- Ti3Ag2Al [P4/mmm]: HSE06 near-Fermi-level density of states (DOS, window half-width ≈ 0.2 eV) 0.860 states/eV per atom, elastic stiffness c11 122.6 GPa, elastic stiffness c12 137.0 GPa, elastic stiffness c13 92.45 GPa, elastic stiffness c33 171.2 GPa, elastic stiffness c44 81.67 GPa